Crystal; Symmetry; System; Method; Result
lithium lanthanum titanium oxide (LiLa3Ti4O12); Cm; V_O⁰ (site 8 of 8), calculated in a cell of 40 atoms; HSE06 hybrid DFT; density of states within about 0.4 eV of the Fermi energy 0.272 states/eV per atom
zinc chromium tin oxide (ZnCr2SnO6); R3; N_O (site 2 of 2), site fraction 1/24; DFT (PBEsol); "calculated largest gap near E_F 0.739 eV; calculated energy of the lowest unoccupied state relative to the highest occupied state 0.067 eV"
zirconium aluminum oxide (Zr3Al2O); P4132; -; DFT (PBEsol); "density of states within about 0.4 eV of the Fermi energy 0.509 states/eV per atom; VRH shear modulus G 90.06 GPa; Hill-averaged Young's modulus 223.9 GPa; C11 265.9 GPa; C12 84.82 GPa; C44 89.75 GPa"
chromium manganese selenide (CrMnSe4); P2/m; 2D sheet, 2-layer-thick film; r²SCAN+rVV10; "average nearest-neighbour interatomic distance 2.472 Å; vertical height h between the lowest and highest atoms 8.737 Å; average layer-to-layer distance 5.821 Å"
lithium copper oxide (Li5CuO4); C2/m; V_Li⁰ (site 2 of 3), calculated in a cell of 40 atoms; DFT (PBEsol); "calculated largest gap near E_F 1.018 eV; calculated energy of the lowest unoccupied state relative to the highest occupied state 0.000 eV"
hafnium cobalt silicide (HfCoSi3); Cmmm; (100) facet, 7.6 Å slab; PET-OMat-S (machine-learned potential); specific surface energy 1.7 J/m^2
squaric acid (C2HO2); -; N_O (site 4 of 4), site fraction 1/16; rev-vdW-DF2; substitution energy 3.7 eV
Cd2Hg3S3Se3Zn; Cm; -; DFT (PBEsol); E_mix (ref. Cd2Hg4S3Se3 and Cd2Zn4S3Se3, both Cm) 12.24 meV per atom
magnesium cadmium zinc oxide (MgCdZn2O4); I-4m2; (100) facet, 8.8 Å slab; DFT (PBEsol); E_vac − E_CBM 4.0 eV
GeHfN2O; Cm; Sb_N (next to 2 Ge and 1 Hf), site fraction 1/14; DFT (PBEsol); "a 11.57 Å; lattice parameter b 3.307 Å; unit-cell edge length c 5.339 Å; average distance from the dopant site to its 3 nearest neighbors 2.673 Å; per-atom volume change ΔV/V_0 2.652 %"
FeSnPb intermetallic; Ima2; -; SevenNet-l3i5 (machine-learned potential); cell volume per atom 21 Å^3/atom
Nb2V3Mo2; R-3m; -; SevenNet-0 (machine-learned potential); "VRH shear modulus G 31.88 GPa; Hill-averaged Young's modulus 90.74 GPa; C11 232.1 GPa; C12 177.6 GPa; C13 171.7 GPa; C33 269.3 GPa"